According to HISS, intermetallic MoCo2Al(1 1 0) in P4/mmm (7.6 Å film) has an electronic density of states near the Fermi level (within about 0.2 eV) of 0.416 states/eV per atom. At the r2SCAN+rVV10 level, intermetallic Fe8Ga in I4/mmm shows an electronic density of states near the Fermi level (within about 0.2 eV) of 0.544 states/eV per atom, a spin polarization near the Fermi level of -44.51 % and a maximum atom-resolved spin moment of 2.747 μB.